monoclinic AlAu3Pd in C2/m, N_i⁰, 30-atom supercell, referenced to the pure elements | OFR2 (remark: doubtful: it includes the strain energy of another functional's geometry) | energy of formation: 1.25 eV
monoclinic AgMoZr6 in C2/m, Re_Mo, substituted fraction x = 1/4 | PBEsol | substitution energy E_sub: -0.50 eV
Pd7WAl16 in P4/mmm, far pair | PET-OMat-S (machine-learned potential) | pair binding energy (negative = bound): -0.026 eV
half-Heusler NiErSb in F-43m, (110) slab, film thickness 4.4 Å | PBEsol+DMFT | largest paramagnetic-state d-shell local moment at long times: 0.043 μB | largest instantaneous d-shell moment m_inst: 0.959 μB
orthorhombic Hf4Cu2YLaN8 in Amm2 | HSE06 | average distance between Y and its 2 nearest neighbours: 2.298 Å
monoclinic Al2Ga3BAs6 in C2 | PET-MAD-S 1.6 (machine-learned potential) | Hill shear modulus: 49.25 GPa | isotropic Young's modulus in the Voigt–Reuss–Hill (VRH) scheme: 120.9 GPa | Voigt-Reuss-Hill Poisson ratio ν_VRH: 0.227 | Vickers hardness (empirical model): 7.437 GPa
hexagonal Al3Co in P63/mmc | PET-OMat-S (machine-learned potential) | c44: 56.28 GPa | Voigt-Reuss-Hill Poisson ratio ν_VRH: 0.309 | longitudinal wave velocity of the polycrystalline aggregate: 6.919 km/s | speed of sound (shear waves, polycrystal): 3.637 km/s | Debye temperature from elastic constants: 500.7 K
rhombohedral FeLiO3 in R-3 | PBEsol | theoretical maximum gap around the Fermi energy: 0.746 eV | theoretical highest occupied to lowest unoccupied eigenvalue gap: 0.746 eV
cubic NiLiK2F6 in Fm-3m | PBEsol | maximum atom-resolved spin moment: 0.804 μB
Co2PtNi4 in Imm2 | r²SCAN | net spin moment: 1.03 μ_B/atom
hexagonal NiRu3Mo2 in P-6m2, W_Mo, x_W = 25% | PBEsol | average DOS within approximately ±0.4 eV of the Fermi level: 1.175 states/eV per atom
YSI in Pmmn | rVV10 | volume per atom: 34.0 A^3/atom
tetragonal Al3Fe4Ta in P4/mmm, (110) slab, film thickness 4.1 Å | HSE06 (remark: doubtful: it includes the strain energy of another functional's geometry) | surface energy σ: 1.31 J m-2
tetragonal Ni7Pd in P4/mmm | HSE06 (remark: doubtful: the cell isn't fully relaxed) | average DOS within approximately ±0.4 eV of the Fermi level: 0.514 states/eV per atom | degree of spin polarisation around E_F: -54.85 % | maximum atom-resolved spin moment: 1.061 μB
monoclinic W6Mg12O29N in Cm | HSE06 | theoretical maximum gap around the Fermi energy: 3.060 eV | theoretical highest occupied to lowest unoccupied eigenvalue gap: 3.060 eV | maximum atom-resolved spin moment: 0.653 μB
thortveitite-type indium germanate, Se_In, substituted fraction x = 1/6 | optB88-vdW (remark: doubtful: it includes the strain energy of another functional's geometry) | substitution energy E_sub: 5.13 eV
rhombohedral SiSb2Te4 in R-3m, two-dimensional structure, 1 monolayer | LDA | CBM depth below vacuum: 4.33 eV
Co3PtNi3 in P63/m, (0001) surface, 8.2 Å film | r²SCAN | vacuum work function: 4.97 eV
tetragonal magnesium cyanamide in I-42d, (110) slab, film thickness 9.5 Å | HSE06 (remark: doubtful: the cells may differ in a second way, such as a distortion that only some of them made, so their differences needn't come from the stated change) | theoretical direct gap E_g,dir: 5.217 eV
monoclinic Sn3Ge2SiN8 in Cm, Ge_Sn⁰ (4-fold site), 28-atom supercell, referenced to the pure elements | vdW-DF2 (remark: doubtful: it includes the strain energy of another functional's geometry) | energy of formation: -1.17 eV
tetragonal CoIr4 in I4/m | PBEsol (remark: doubtful: two programs disagree under PBEsol) | net spin moment: 0.27 μ_B/atom
trirutile V2WO6 | r²SCAN | net spin moment: 0.44 μ_B/atom
Mg2LaPt in Cmcm, (010) surface, 5.2 Å film | mBEEF (remark: doubtful) | average DOS within approximately ±0.2 eV of the Fermi level: 0.697 states/eV per atom
La2Al2Se, (11-20) film, about 9 Å thick (on the ordered crystal's own axes) | HISS (remark: doubtful: this k-mesh is coarse for a metal) | vacuum work function: 3.58 eV
AlTa3C2 MAX phase, Al-site Bi, substitution level 1/8 | MACE-MPA-0 (machine-learned potential) | substitution energy E_sub: 2.11 eV
rhombohedral silver indium diselenide in R3m, (11-20) slab, film thickness 6.5 Å | HSE06 (remark: doubtful: this k-mesh is coarse for a metal) | valence band maximum below the vacuum level: 5.98 eV
trigonal PtHfSe2Te2 in P-3m1, I_Te, substituted fraction x = 1/8 | rVV10 | average DOS within approximately ±0.4 eV of the Fermi level: 0.342 states/eV per atom
trigonal SnPb2S2Te in P-3m1, (11-20) slab, film thickness 8.5 Å | HSE06 | theoretical direct gap E_g,dir: 1.800 eV
cubic CoSeS in P213 | LDA | average DOS within approximately ±0.4 eV of the Fermi level: 0.748 states/eV per atom
ScZn2Ga in P4/mmm, Sn substituting for Ga, 1 in 8 | r²SCAN | average DOS within approximately ±0.4 eV of the Fermi level: 0.477 states/eV per atom
chalcopyrite copper aluminum telluride, Ge_Te, x_Ge = 12.5% | r²SCAN | theoretical maximum gap around the Fermi energy: 0.864 eV | theoretical highest occupied to lowest unoccupied eigenvalue gap: 0.000 eV; vs observed: undoped CuAlTe2 (I-42d): band gap = 2.06 eV (approximate)
NaBa3IrO6 in R-3c, neutral Ba vacancy, 44-atom cell | r²SCAN | degree of spin polarisation around E_F: -93.58 %